Simulation summary

| Crystal | System | Method | Remark | Reaction energy per added molecule (on going from 1.84 to 3.69 per nm², negative if favourable) [eV] |
|---|---|---|---|---|
| bare m-WO3(001) surface | ordered monolayer of the amine C18H39N (R-NH2 → RNH2*, R = octadecyl) | optB88-vdW on rev-vdW-DF2 geometries | not checked against measurements; a small difference, which magnifies errors | -3.9 |